In experiments on SiO2 (phase not stated), the electron affinity is 0.9 eV. We ran PBEsol on the (001) surface plane of low cristobalite (silica) (t_film = 8.8 Å) and found that its electron affinity (EA) is 4.51 eV.
We ran PBE on a neutral native antimony interstitial (Sb(i)) in indium gallium antimonide (In4GaSb5) (space group #160) (30 atoms per supercell) and found that its average DOS within approximately ±0.4 eV of the Fermi level is 0.106 states/eV per atom.